## MoReSn₂S₈ (Pmm2), +1% [001] uniaxial strain, lateral dimensions fixed
GGA-PBE results
calculated band-gap energy: 0.00 eV

## HfS₂, isolated sheet
PET-MAD-S 1.6 (machine-learned potential) results
remark: without LO-TO splitting
top zone-centre optical mode: 316 1/cm